First-principles data

Al on Ga's site with added F near the interface of amorphous HfO2 on amorphous InGaZnO4, 1.0 Å into the amorphous InGaZnO4 from interface 1; HISS (remark: one site in one model; shallow levels aren't counted; the passivant doesn't stay bonded at the defect; includes a wider rearrangement of the stack); stable charge state at the VBM of amorphous InGaZnO₄ 1 e; stable charge state with the Fermi level at the conduction band minimum of a-InGaZnO₄ -1 e
C_O with added H near the a-Al₂O₃/a-InGaZnO₄ interface, 1.2 Å into the amorphous InGaZnO4 from interface 1; TASK (remark: one site in one model; shallow levels aren't counted; the passivant doesn't stay bonded at the defect; includes a wider rearrangement of the stack; its depth differs with its charge); stable charge state at the VBM of amorphous InGaZnO₄ 7 e; stable charge state with the Fermi level at the conduction band minimum of a-InGaZnO₄ -1 e